Calculated properties

[PBEsol] BiGaO3 [Pcca, orthorhombic], (001) slab, d_slab = 19.8 Å: ionization potential = 4.89 eV
[PBEsol] Ca2AlGaO5 [P1, triclinic]: electron effective mass m* = 0.37 m_0
[r²SCAN+rVV10] NbPd3Zn2 [P4/mmm, tetragonal], (110) slab, d_slab = 8.0 Å: density of states N(E) averaged over approximately E_F ± 0.2 eV = 0.530 states/eV per atom
[sX-LDA] HgIn2PbCl4 [C2/m, monoclinic], (010) slab, d_slab = 10.8 Å: electron affinity = 3.44 eV
[PET-MAD-S 1.6 (machine-learned potential)] CaCuBi [P-62m, hexagonal]: frequency of the lowest Γ-point optical mode (negative values denote imaginary frequencies) = 44.18 cm^-1
[optB88-vdW] Ti2WMoSe8 [Imm2, orthorhombic], Cl_Se defect (site 3 of 4), sublattice concentration 1/16: density of states N(E) averaged over approximately E_F ± 0.4 eV = 0.365 states/eV per atom
[PBEsol] Ti5O2 [C2/c, monoclinic], (001) slab, d_slab = 10.7 Å: γ_surf = 2.28 J/m²
[BEEF-vdW] CoTeBr [Pmmn, orthorhombic]: density of states N(E) averaged over approximately E_F ± 0.4 eV = 0.806 states/eV per atom, spin polarisation of the electronic states near the Fermi level = -7.40 %, maximum local spin moment = 0.119 Bohr magnetons
[HISS] Rh8PbGe5Si2 [P1, triclinic], closely spaced dopants (remark: doubtful: it includes the strain energy of another functional's geometry): pair interaction energy (negative = attractive) = -0.167 eV
[HSE06] FeCo2Pt [I-4m2], (100) surface, 3.6 Å film: density of states N(E) averaged over approximately E_F ± 0.2 eV = 0.243 states/eV per atom, spin polarisation of the electronic states near the Fermi level = 1.31 %, maximum local spin moment = 3.466 Bohr magnetons
[PBEsol+DMFT] Co3PtPd2, (100) film, roughly 11 angstroms thick, using the ordered phase's crystallographic axes: largest persistent d-electron local moment in the paramagnet = 1.822 Bohr magnetons, maximum instantaneous local moment of a d shell = 1.969 Bohr magnetons
[r²SCAN+D3(BJ)-ATM] Y2I2Cl [C2/m, monoclinic], Hf_Y defect (next to 1 Cl), sublattice concentration 1/12: net magnetic moment of the simulation cell (spin only) = 1 Bohr magnetons, maximum local spin moment = 0.488 Bohr magnetons
[HSE06] CdGaNO [Pca21, orthorhombic], (100) slab, d_slab = 11.6 Å: calculated E_g^dir = 1.858 eV
[HSE06] Ag2SbS3 [Imm2, orthorhombic], (010) slab, d_slab = 11.8 Å (remark: doubtful: it includes the strain energy of another functional's geometry): γ_surf = 0.16 J/m²
[LDA] Ni2AgTe3 [P-3m1], S substituting for Te, 1 in 18: density of states N(E) averaged over approximately E_F ± 0.4 eV = 0.415 states/eV per atom
[HSE06] Y8GeAs4S3 [R-3m, rhombohedral], Al_As defect (site 2 of 2), sublattice concentration 1/8: ΔE_sub = 3.93 eV
[SevenNet-0 (machine-learned potential)] VPd5 [Cmmm], (100) surface, 3.8 Å film: γ_surf = 1.49 J/m²
[HSEsol] AlB2-type ZrB2 [P6/mmm, hexagonal], W_Zr defect, sublattice concentration 1/8: density of states N(E) averaged over approximately E_F ± 0.4 eV = 0.141 states/eV per atom
[HSE06] ScCu9Al2 [C2/m], neutral Al-on-Cu antisite (7-fold site), 36-atom cell, from the pure elements (remark: doubtful: it includes the strain energy of another functional's geometry): E_f = -0.71 eV
[PBEsol] RuCo3CuAl3 [P4mm, tetragonal]: density of states N(E) averaged over approximately E_F ± 0.4 eV = 0.716 states/eV per atom, spin polarisation of the electronic states near the Fermi level = -35.73 %, maximum local spin moment = 1.653 Bohr magnetons
[PBEsol] Co2PdNi [I-4m2, tetragonal], (100) slab, d_slab = 7.3 Å: γ_surf = 2.46 J/m²
[TASK] W3S4Te2 [Cm], Bi substituting for Te (site 1 of 2), 1 in 6: net magnetic moment of the simulation cell (spin only) = 0.989 Bohr magnetons, maximum local spin moment = 0.262 Bohr magnetons
[PBEsol] CaMn2Bi2 [P-3m1], neutral Mn vacancy, 30-atom cell, from the pure elements: E_f = -0.07 eV
[HISS] NaSnF2Cl [P21/m, monoclinic], (010) slab, d_slab = 9.9 Å: calculated E_g^dir = 5.234 eV
[r2SCAN] MgCdSeTe [R3m], (11-20) surface, 4.4 Å film: electron affinity = 3.15 eV
[SevenNet-0 (machine-learned potential)] TiMo5IrAg [Pmm2], neutral Mo vacancy (site 1 of 3), 32-atom cell, from the pure elements: E_f = 1.61 eV
[HISS] Ni3ZnAl2 [P4/mmm, tetragonal], (110) slab, d_slab = 6.1 Å: electron work function = 4.90 eV
[PBEsol] LaTiO3 [R-3c, rhombohedral], V_O (q = 0) defect, periodic cell with 30 atoms: greatest distance moved by any host atom = 0.222 angstrom
[PBEsol] Cd2MgZn3S6 [Pm, monoclinic]: harmonic mean of the directional hole effective masses = 0.457 m_0, enthalpy of mixing ΔH_mix from the R3m end members CdZn2S3 and CdMg2S3 = 4.616 meV per atom
[PBEsol] HfTiNi2Si2 [R3m, rhombohedral]: ΔE_f = -0.82 eV/atom
[r²SCAN+SOC] ordered W0.25Mo0.75 [P2/m, monoclinic], N_i (q = 0) defect, periodic cell with 32 atoms: density of states N(E) averaged over approximately E_F ± 0.4 eV = 0.588 states/eV per atom
[HSE06] Zr5RuSb3 [P63/mcm, hexagonal]: density of states N(E) averaged over approximately E_F ± 0.4 eV = 0.622 states/eV per atom